Computed values

Calculations on tetragonal Sr5O4 (I4/m) with r2SCAN yield a crystal density of 4.60 g/cm3, an energy relative to competing phases of 94 meV atom⁻¹ and a cohesion energy of 4.81 eV/atom.
With r2SCAN, we obtain for Pd16C (Im-3m) (no spin) a crystal density of 11.53 g/cm3, a cohesion energy of 4.27 eV/atom and a density of states at the Fermi level of 1.567 per eV per atom.
Calculations on tetragonal GdMnGe (P4/nmm) with r2SCAN yield a crystal density of 7.69 g/cm3, an energy relative to competing phases of -73 meV atom⁻¹, a cohesion energy of 4.41 eV/atom and a density of states at the Fermi level of 0.35 per eV per atom.
Calculations on triclinic Hf8O15 (P1) (no spin) with r2SCAN yield a crystal density of 10.07 g/cm3 and a cohesion energy of 7.74 eV/atom.
With r2SCAN, we obtain for Y2W2O9 (P21/c) a crystal density of 7.27 g/cm3, an energy relative to competing phases of 14 meV atom⁻¹ and a cohesion energy of 6.84 eV/atom.
Calculations on monoclinic BiTeSe4 (P2/m) with r2SCAN+D3 yield a crystal density of 6.56 g/cm3, an energy relative to competing phases of 97 meV atom⁻¹ and a density of states at the Fermi level of 0.51 per eV per atom.
With r2SCAN, we obtain for tetragonal Cu3PSe4 (I-42m) a crystal density of 5.46 g/cm3, an energy relative to competing phases of -14 meV atom⁻¹ and a cohesion energy of 3.35 eV/atom.
With r2SCAN, we obtain for monoclinic Cu2Ga2TeS3 (C2) a crystal density of 4.95 g/cm3, an energy relative to competing phases of 42 meV atom⁻¹ and a cohesion energy of 3.65 eV/atom.
Experimentally, CrB (I41/amd) has a density of 6.14 g/cm³ (tetragonal). With PBEsol, we obtain for tetragonal CrB a crystal density of 6.42 g/cm3, an energy relative to competing phases of -67 meV atom⁻¹ and a density of states at the Fermi level of 0.50 per eV per atom.
Calculations on monoclinic Ni6Zn3In (P2_1/m) with r2SCAN+rVV10 yield a crystal density of 9.28 g/cm3, an energy relative to competing phases of 41 meV atom⁻¹, a cohesion energy of 3.87 eV/atom and a density of states at the Fermi level of 0.51 per eV per atom.
With r2SCAN+rVV10, we obtain for cubic PtGeTe (P2_13) a crystal density of 10.63 g/cm3, an energy relative to competing phases of 24 meV atom⁻¹ and a cohesion energy of 4.69 eV/atom.
Calculations on cubic Ni8Pd3As4 (Fm-3m) with PBEsol yield a crystal density of 9.90 g/cm3, an energy relative to competing phases of -24 meV atom⁻¹ and a density of states at the Fermi level of 0.29 per eV per atom.
Calculations on monoclinic Rb2(OH)Br (P2_1/m) with r2SCAN+rVV10 yield a crystal density of 3.49 g/cm3, an energy relative to competing phases of 9 meV atom⁻¹ and a cohesion energy of 3.32 eV/atom.
With r2SCAN+rVV10, we obtain for triclinic Pb15AuTe24 (P1) a crystal density of 7.85 g/cm3, an energy relative to competing phases of 90 meV atom⁻¹, a cohesion energy of 3.04 eV/atom and a density of states at the Fermi level of 0.28 per eV per atom.
Calculations on triclinic Ag16Cu8IrO4(PO4)7 (P1) with r2SCAN yield a crystal density of 6.39 g/cm3, an energy relative to competing phases of 108 meV atom⁻¹ and a cohesion energy of 4.23 eV/atom.
With r2SCAN, we obtain for tetragonal CaMgSi2As4 (I-4) a crystal density of 3.64 g/cm3 and a cohesion energy of 3.58 eV/atom.